Computed values

At the hybrid DFT (HSE06) level, the (010) surface of Mn5Ga6 in Immm (9.2 Å film) shows a density of states within about 0.2 eV of the Fermi energy of 0.397 states/eV per atom, a spin polarization near E_F of -25.58 % and a largest on-site spin moment of 4.347 Bohr magnetons.

At the DFT-PBEsol level, the (010) surface of YNiAl3 in Pnma (8.0 Å film) shows a density of states within about 0.2 eV of the Fermi energy of 0.587 states/eV per atom.

At the rMS-RPBEl level, the (110) facet of LiMgPtSb in F-43m (6.9 Å film) shows a density of states within about 0.2 eV of the Fermi energy of 0.245 states/eV per atom.

According to DFT-PBEsol, LaNiIn in P-62m has a density of states within about 0.2 eV of the Fermi energy of 0.838 states/eV per atom.

At the DFT (LDA) level, the (11-20) facet of delta-Al3Ni2 (8.0 Å film) (remark: doubtful) shows a density of states within about 0.2 eV of the Fermi energy of 0.479 states/eV per atom.

According to r2SCAN+SOC, AgZn4 in C2/m has a density of states within about 0.2 eV of the Fermi energy of 0.244 states/eV per atom.

At the DFT (r2SCAN) level, a (010) film of TaWSi (about 9 Å thick ({100} on the underlying tetragonal axes), with Nb for the outermost Ta) shows a density of states within about 0.2 eV of the Fermi energy of 0.807 states/eV per atom.

At the DFT (r2SCAN) level, the (001) surface of Ti2TaNb3 in P-1 (13.8 Å film) shows a density of states within about 0.2 eV of the Fermi energy of 1.441 states/eV per atom.

At the DFT-PBEsol level, the (100) facet of Co2Pt2Ni3 in C2/m (4.0 Å film) shows a density of states within about 0.2 eV of the Fermi energy of 1.358 states/eV per atom, a spin polarization near E_F of -70.96 % and a largest on-site spin moment of 2.002 Bohr magnetons.

According to hybrid DFT (HSE06), the (100) facet of Ba2Au in I4/mcm (15.7 Å film) has a density of states within about 0.2 eV of the Fermi energy of 0.732 states/eV per atom.

According to TASK, cubic zirconium trialuminide has a density of states within about 0.2 eV of the Fermi energy of 0.402 states/eV per atom and a mean Fermi speed of 7.793 10⁵ m/s.

At the DFT (LDA) level, the (110) facet of Ca4YIn5 in P4/mmm (8.0 Å film) (remark: doubtful) shows a density of states within about 0.2 eV of the Fermi energy of 0.800 states/eV per atom.

According to DFT (LDA), Sc5Sb4Se in Immm has a density of states within about 0.2 eV of the Fermi energy of 0.281 states/eV per atom.

According to DFT-PBEsol, MgRh2In in Fm-3m has a density of states within about 0.2 eV of the Fermi energy of 0.336 states/eV per atom and a mean Fermi speed of 6.882 10⁵ m/s.

At the optB86b-vdW level, CrB in Cmcm shows a density of states within about 0.2 eV of the Fermi energy of 0.669 states/eV per atom and a mean Fermi speed of 3.372 10⁵ m/s.

According to PBEsol+SOC, the (100) facet of CeTiGe in I4/mmm (4.0 Å film) has a density of states within about 0.2 eV of the Fermi energy of 3.609 states/eV per atom, a largest on-site spin moment of 0.896 Bohr magnetons and a maximum absolute site-resolved orbital moment m_orb of 0.647 Bohr magnetons.